Computed values

* Na3TcO5 (P3121): DFT-r2SCAN technetium 4d occupation number per atom 4.2, occupied Tc 4d band center relative to the valence band maximum -5.01 eV, oxygen 2p occupation number per atom 4.9, occupied O 2p band center relative to the valence band maximum -2.25 eV
* Sc2GaAs (Cmcm): DFT-r2SCAN magnitude of C_Q(As) 31.0 MHz, highest pure quadrupole resonance frequency of arsenic 15.5 MHz
* Sc5RhPt2 (Pbam): DFT-r2SCAN spectral reflectance R(λ) at 450 nm 40 %, spectral reflectance R(λ) at 550 nm 45 %, spectral reflectance R(λ) at 633 nm 51 %, spectral reflectance R(λ) at 650 nm 52 %
* TiPtAl (P-62c): DFT-r2SCAN unscreened intraband plasma energy 1.46 eV, minimum unscreened plasma energy over polarizations 1.06 eV, energy of the lowest-lying plasmon 15.92 eV, −ε_1/ε_2 at 633 nm 0.04, solar absorptance of an opaque sample 42 %, luminous transmittance of a 10 nm thick film 20 %